{"compound": "K3ScI6O18", "space_group": "#2", "method": "r2SCAN", "V/N [Å³ per atom]": 16.7}
{"compound": "Hg2KFr3F9", "space_group": "#164", "method": "r2SCAN", "V/N [Å³ per atom]": 20.4}
{"compound": "CrAsO4", "space_group": "#63", "method": "r2SCAN+U", "V/N [Å³ per atom]": 11.1}
{"compound": "Ag6MnMg5", "space_group": "#71", "method": "r2SCAN", "V/N [Å³ per atom]": 17.8}
{"compound": "Sn2Ga2Ba", "space_group": "#139", "method": "r2SCAN", "V/N [Å³ per atom]": 27.7}
{"compound": "Ca2MgPt4Sn3", "space_group": "P-4m2", "method": "r2SCAN", "V/N [Å³ per atom]": 21.8}
{"compound": "AuBa4Te3", "space_group": "#47", "method": "r2SCAN+rVV10", "V/N [Å³ per atom]": 41.8}
{"compound": "RbAuH4", "space_group": "C2/c", "method": "r2SCAN", "V/N [Å³ per atom]": 17.2}
{"compound": "Ca6Ge2O", "space_group": "#225", "method": "r2SCAN", "V/N [Å³ per atom]": 24.3}
{"compound": "AlNi15Mn4", "space_group": "#123", "method": "r2SCAN", "V/N [Å³ per atom]": 11.1}
{"compound": "YSc", "space_group": "Pmma", "method": "r2SCAN", "V/N [Å³ per atom]": 29.2}
{"compound": "Rh2Mg3Li", "space_group": "#164", "method": "r2SCAN", "V/N [Å³ per atom]": 15.5}
{"compound": "BaPd6Sn4", "space_group": "P-6m2", "method": "r2SCAN", "V/N [Å³ per atom]": 20.1}
{"compound": "CoGaGe", "space_group": "P4/nmm", "method": "r2SCAN", "V/N [Å³ per atom]": 14.2}
{"compound": "Ga2Te3", "space_group": "#14", "method": "r2SCAN+rVV10", "V/N [Å³ per atom]": 32.7}
{"compound": "Bi2PmLi3", "space_group": "#164", "method": "r2SCAN", "V/N [Å³ per atom]": 23.5}
{"compound": "ordered Zn2Ga0.5Al0.5", "space_group": "#216", "method": "r2SCAN", "V/N [Å³ per atom]": 15.6}
{"compound": "GaCu3Sr2", "space_group": "#69", "method": "r2SCAN", "V/N [Å³ per atom]": 23.2}
{"compound": "TcFr2F6", "space_group": "#225", "method": "r2SCAN", "V/N [Å³ per atom]": 22.2}
{"compound": "Al8HfSc3", "space_group": "#156", "method": "r2SCAN", "V/N [Å³ per atom]": 17.7}
{"compound": "Sc2CoAs2", "space_group": "P63/mmc", "method": "r2SCAN", "V/N [Å³ per atom]": 17.5}
{"compound": "Pb2PdCs", "space_group": "#63", "method": "r2SCAN", "V/N [Å³ per atom]": 33.2}
{"compound": "Al3LaCaO7", "space_group": "#35", "method": "r2SCAN", "V/N [Å³ per atom]": 13.1}
{"compound": "TaNiSr2O6", "space_group": "#225", "method": "r2SCAN+U", "V/N [Å³ per atom]": 12.1}